{"compound": "NiAs-type NiTe", "space_group": "P6₃/mmc", "system": "neutral Bᵢ defect, (0001)-oriented, in-plane biaxial strain of +0.5%, supercell size 32 atoms", "method": "PBEsol", "density of states within about 0.4 eV of the Fermi level [states/eV per atom]": 0.598}
{"compound": "orthorhombic WReO₆", "space_group": "Pmma", "system": "F_O defect (site 5 of 5), substitution level 1/24", "method": "r2SCAN", "remark": "doubtful", "density of states within about 0.4 eV of the Fermi level [states/eV per atom]": 0.148}